Calculated properties

Within r²SCAN, the 237Np Mössbauer resonance in NpMnTlS4 (P2_1/m) is found to have a δ(Np) relative to NpAl2 of 7 mm/s.
Within r2SCAN+U, MnPO4 (P-1) is found to have an average Bader charge of Mn of 1.93 e, an average Bader charge of P of 3.89 e and an average Bader charge of O of -1.45 e.